{"formula": "amorphous Si30B8O72 (borosilicate glass, 4 B : 15 Si)", "case": "reaction Si-O + HF → Si-F + H-O of one molecule with one Si-O bond, bare site, one Si–O bond (1.62 Å, Si–O–Si angle 130°) chosen for a low-lying TS, with 4 O around the Si to be attacked and 2 Si around the leaving O", "xc": "r²SCAN+rVV10", "remark": "the glass is a bond-switching model", "net Bader charge of the silicon atom under attack [e]": 3.26, "Bader charge on the leaving O atom [e]": -1.64}
{"formula": "H2O2 oxidation of the Si–H bond of the Si model cluster Si(SiH3)3–H in water", "case": "3 more waters included explicitly, 1 mol dm⁻³ etchant, oxidation proceeds stepwise", "xc": "LC-ωPBE-D3(BJ)/SMD//B3LYP-D4", "remark": "this method missed its lab check", "activation free energy at 25 °C (largest rise from the reactants or any earlier minimum) [kJ/mol]": 173.3, "log₁₀(k_TST/s⁻¹) per bond (25 °C, [etchant] = 1 M)": -17.6}
{"formula": "reaction Mo(PhEt)2* + O* → Mo(PhEt)* + cyclo[C(CH2CH3)CHCH(O)CHCHCH]* on Mo(111)", "case": "PhEt: ethylbenzene", "xc": "r²SCAN+rVV10//rev-vdW-DF2", "remark": "the same calculation in rev-vdW-DF2 missed its lab check; only an estimate, as no saddle converged; the top lies below the separated reactants or products", "reaction barrier referenced to the separately adsorbed reactants [eV]": -0.18}
{"formula": "atomic Pd(ads) on the Pd/Si-terminated (10-10) plane of Fe2P-type Pd2Si", "case": "without reconstruction, thermodynamically most stable termination", "xc": "DFT-r2SCAN", "remark": "not checked against measurements; the vibrations may not be converged with the k-points; a lower path may exist; the crystal distorts easily, so it may depend on the cell; may be far off, as the crystal is nearly unstable", "attempt frequency ν_0 (Vineyard) across [001] [THz]": 1.2}
{"formula": "cubic Al", "sg": "Fm-3m, #225", "case": "vacancy-mediated Si diffusion on the Al sublattice, path: the lowest for long-range travel", "xc": "DFT-r2SCAN", "remark": "a rival form or path lies close; the same calculation in PBEsol missed its lab check", "migration volume (positive if pressure raises the barrier) [Å³]": 3.6, "dE_m/dε for in-plane biaxial strain, (111) plane (ε > 0 in tension, min. over orientations) [meV/%]": -32, "highest slope of migration energy vs. tensile biaxial strain in the (111) plane among hop orientations [meV/%]": -15, "smallest signed change in migration barrier per unit tensile strain over all orientations, uniaxial stress along [100] [meV/%]": -46, "maximum strain derivative of the migration barrier over orientations, uniaxial stress along [100] (tensile strain positive) [meV/%]": 12}
{"formula": "wurtzite Ga0.75Sc0.25N with compensating vacancies on 4.17% of the cation sites and compensating vacancies on 4.17% of the N sites", "case": "stress-free, one quasi-random Ga34Sc12N46 cell", "xc": "DFT-HSE06", "remark": "not checked against measurements", "static relative permittivity ε_r normal to c at constant strain": 10.95, "ε_33^S (static)": 12.86}
{"formula": "4H-SiC (000-1) surface with the remaining sites H-covered", "case": "reaction C2H4(g) → C2H4* (addition to dangling bonds; one C atom bonds to the bare site) at a bare C atom, co-adsorbed H on an adjacent C, slab supercell with 0.98 nm² surface area per side", "xc": "transition-state theory on r²SCAN+rVV10", "remark": "this method missed its lab check on barriers", "lg(r/s⁻¹) per free surface site, gas → TS, 1 Torr, 1100 °C": 3.0, "lg(r/s⁻¹) per free surface site, gas → TS, 1 Torr, 1350 °C": 3.0, "lg(r/s⁻¹) per free surface site, gas → TS, 1 Torr, 1600 °C": 3.1}
{"formula": "gas-phase dissociative electron attachment e⁻ + Si(CH2tBu)(OMe)3 → Si(OMe)3 + CH2tBu⁻", "xc": "ωB97M-V//ωB97X-D3(BJ)", "remark": "not checked against measurements", "thermodynamic threshold energy at 0 K [eV]": 4.01}
{"formula": "bare Ru(0001) versus amorphous HfO2 with 6.7 OH per nm²", "case": "initial uptake of tetrakis(dimethylamido)hafnium after the inhibitor benzaldehyde (100 Pa; a layer with a one-molecule gap in each cell wherever it stays), precursor at 10 Pa", "xc": "transition-state theory on optB88-vdW//r²SCAN+rVV10 (no better than guessing on published processes)", "remark": "r2SCAN+rVV10 missed its lab check on sticking probabilities; first steps on ideal surfaces, not a film's selectivity; one patch of a glass that a learned potential made; the limits are for a further step that takes 1 s or no time; this approach missed its lab check on selectivity; uptake on Ru(0001) is rough", "lower limit of the common logarithm of the Ru(0001)-to-HfO2 uptake-rate ratio at 250 °C": -5.3, "lower limit of the common logarithm of the Ru(0001)-to-HfO2 uptake-rate ratio at 350 °C": -8.2, "upper limit of log10(R_Ru(0001)/R_HfO2) for uptake at 250 °C": -1.0, "upper limit of log10(R_Ru(0001)/R_HfO2) for uptake at 350 °C": -2.5}
{"formula": "substitutional Mo on the Sc site at the Σ5 (310)[001] symmetric tilt grain boundary in L1₂-ordered Al3Sc", "case": "areal solute density 1/1.06 nm⁻²", "xc": "DFT-r2SCAN", "remark": "not checked against measurements", "segregation energy at the most stable site, relative to a substitutional site in bulk Al3Sc (negative = favorable segregation) [eV]": -0.73}
{"formula": "cubic HfN (hafnium nitride)", "sg": "Fm-3m, #225", "case": "Pt diffusing by the vacancy mechanism, at a N lattice site with a paired N vacancy, rich limits bounded by the pure elements or by spontaneously forming vacancies, no competing compounds included", "xc": "DFT-r2SCAN", "remark": "this method missed its lab check; diffusion in real samples may be far faster", "activation energy for diffusion including vacancy formation in the hafnium-rich limit [eV]": 3.25, "activation energy for diffusion including vacancy formation in the nitrogen-rich limit [eV]": 4.13}
{"formula": "slab of Si(111) whose top-layer atoms are each capped with one Cl", "case": "etch step (*Si)3SiCl + MeOH(g) → (*Si)3Si(OCH3) + HCl(g) (MeOH replacing Cl), A_cell = 1.15 nm²", "xc": "HSE06-D3(BJ)//r²SCAN+rVV10", "remark": "its k-points omit Γ, so the gap may be too wide", "position of the slab's lowest empty electronic level after the step and loss of any gaseous product (vacuum level set to zero) [eV]": -4.32}
{"formula": "bare Ru(0001) surface", "case": "reaction Hf(NEtMe)4 → C12H31HfN4* + H* (by C-H scission; Hf(NEtMe)4 = tetrakis(ethylmethylamido)hafnium) at a full inhibitor layer of trimethoxy(propyl)silane (bound by Si(nPr)(OMe)3 → SiC6H15O3* + ½ H2; 1.9 per nm²), less one molecule per cell,, 1.57 nm² periodic slab, gas held at 10 Pa", "xc": "transition-state theory on rev-vdW-DF2//r²SCAN+rVV10", "remark": "not checked against measurements; assumes that the H is carried off; with estimated vibrations", "log10 of the site-normalized net reaction rate in s⁻¹ at 150 °C, with competing channels neglected": 1.6, "log10 of the site-normalized net reaction rate in s⁻¹ at 250 °C, with competing channels neglected": 0.3, "log10 of the site-normalized net reaction rate in s⁻¹ at 350 °C, with competing channels neglected": -0.8}
{"formula": "cluster of 3 Mo atoms on Rh(111)", "case": "most stable cluster geometry obtained, surface reaction not included", "xc": "r²SCAN+rVV10", "remark": "this method missed its lab check; the slab's magnetism may be an artefact", "energy released per atom when isolated adatoms aggregate into the cluster (positive if exothermic) [eV]": 0.34, "single-atom removal energy, referenced to an isolated adatom on the surface [eV]": 1.00, "energy per atom relative to the bulk metal [eV]": 1.13, "cohesive energy per atom of the adsorbed cluster, including its bonding to the surface, vs. free atoms (positive = bound) [eV]": 4.86}
{"formula": "Σ37 (610)[001] symmetric tilt grain boundary in CsCl-type NiAl", "xc": "LAK + Landauer transport", "remark": "the same calculation in r2SCAN missed its lab check on pure metals' clean boundaries", "areal resistance [fΩ m²]": 0.499, "electron reflection coefficient R (mean) [%]": 32.9, "Landauer conductance per unit cross-sectional area [×10¹⁵ S/m²]": 0.6589}
{"formula": "the gas-phase reaction MoOCl4 + Si(OH)(CH3)(OSiH3)2 → Mo(OSi(CH3)(OSiH3)2)(OH)Cl4", "case": "second reactant: a molecular model of a silanol beside a methyl; surface modeled: a low-k organosilicate", "xc": "transition-state theory with Eckart tunneling on r²SCAN-D4//ωB97X-D3(BJ) (ωB97X-V for some structures)", "remark": "not checked against measurements", "log₁₀[k_∞(100 °C)/(cm³ molec⁻¹ s⁻¹)]": -25.8, "log₁₀[k_∞(200 °C)/(cm³ molec⁻¹ s⁻¹)]": -24.0, "log₁₀[k_∞(300 °C)/(cm³ molec⁻¹ s⁻¹)]": -22.8, "log₁₀[k_∞(400 °C)/(cm³ molec⁻¹ s⁻¹)]": -21.9}
{"formula": "a-InGaZnO (In:Ga:Zn = 2:1:1)", "case": "In atom (bonded to 5 O at 2.02 to 2.45 Å), pristine structure from quench run 7", "xc": "r²SCAN with semicore states", "remark": "such values missed their lab check, which had only other elements; a learned potential made the glass", "nuclear quadrupole interaction constant C_Q(¹¹⁵In) [MHz]": -254}
{"formula": "pyridine adsorbed on Si0.5Ge0.5(100), with OH on each dimer's Si and H on its Ge, on alternate sides of the row", "case": "adsorbed without dissociation, 0.82/nm²", "xc": "HSE06-D3//r²SCAN+rVV10", "remark": "not checked against measurements; one random arrangement of the alloy", "E_ads (negative for stable adsorption) [eV]": -0.85}
{"formula": "alpha-Al2O3", "sg": "R-3c, #167", "case": "Y-for-Al substitution (Y_Al), charge +1, spin 1/2, about C1 symmetry, nucleus: Al with 6 O at 1.84 to 1.98 Å, 1.88 Å from the atom with the most spin", "xc": "r²SCAN on HSE06 geometries", "²⁷Al quadrupolar coupling constant [MHz]": -1.80, "Voronoi spin population of the atom [electrons]": -0.006}
{"formula": "the reaction Nb(CH3)3Cl2* → Nb(CH2)(CH3)2Cl2* + H* on Si-terminated NbSi2(10-12)", "xc": "r²SCAN+rVV10//rev-vdW-DF2", "remark": "the same calculation in rev-vdW-DF2 missed its lab check; the barrier may be too low, as DFT didn't follow the whole path", "energy barrier for the surface reaction from the adsorbed initial state [eV]": 0.53, "transition-state level on the energy profile, with the gas-phase reactant as zero [eV]": -1.15}
{"formula": "NbCl5···(CH3)3CNH2 reactant complex on the gas-phase protonolysis pathway to Nb((CH3)3CNH)Cl4 + HCl", "case": "singlet spin state", "xc": "ωB97X-D3(BJ)", "ΔS(298 K, 1 bar) relative to separated reactants [J/(mol K)]": -180.1, "Hirshfeld charge of the first reactant fragment [e]": -0.20}
{"formula": "pseudomorphic Ni overlayer on Pt(110)", "xc": "DFT-PBEsol", "remark": "the same calculation in r2SCAN+rVV10 missed its lab check on wetting; two layers have merged into one denser, buckled layer", "ΔE_f (ML 3) per atom vs. unstrained bulk metal [eV]": -0.16}
{"formula": "reaction IrCp(CO)2(g) + 5/4 NH3(g) → Ir(s) + 3/4 CpH(g) + 5/4 HCN(g) + 2 CO(g) + 3/2 H2(g)", "xc": "RPBE//rev-vdW-DF2", "remark": "this method missed its lab check, putting depositions too far uphill", "electronic contribution to the reaction energy [eV]": 3.61, "free energy change of the reaction at 200 °C, 1 bar of each gas [eV]": 0.94, "free energy change of the reaction at 300 °C, 1 bar of each gas [eV]": 0.48, "free energy change of the reaction at 400 °C, 1 bar of each gas [eV]": 0.03}
{"formula": "[In(C2O4)2(H2O)2]⁻ anion in water", "case": "distorted octahedral, singlet, ligand bound by 4 carboxyl O; ligand, in any protonation state: oxalate", "xc": "ωB97M-V/SMD//B3LYP-D4 with no outer waters", "IAO net charge q(In) [e]": 1.63, "mean intrinsic atomic orbital charge per oxalate ligand [e]": -1.49, "average H2O ligand charge (IAO) [e]": 0.17, "net atomic charge of the most positive H from IAO population analysis [e]": 0.442}